Simulation summary

interface of Ge1−xSnx (x = 0.09375) with Si, strained to Si0.25Ge0.75 (001) | HSE06 with spin–orbit coupling | electron barrier from the first layer into the second: -0.661 eV | hole barrier from the first layer into the second: 0.860 eV | computed first layer's gap: 0.428 eV | computed second layer's gap: 0.627 eV